Simulation summary

Within rev-vdW-DF2, CH3 adsorbed on O-precovered Rh(111) with 11.9 O atoms per nm² (1.01 nm² cell) is found to have a shortest C-Rh distance (adsorbate C, surface Rh) of 2.10 Å and a length of the C–H bond in the adsorbed state of 1.10 Å.